Simulation summary

Within DFT (r2SCAN), Lu on Hf's site next to interstitial Li in monoclinic HfO2 in P21/c (remark: some electrons of Lu_Hf–Li_i(-2) may be the host's own; some electrons of Li_i(-1) may be the host's own) is found to have a complex binding energy for Lu<sub>Hf</sub>′ + Li<sub>i</sub>′ -> (Lu<sub>Hf</sub>-Li<sub>i</sub>)′′ (> 0 is attractive) of -0.04 eV.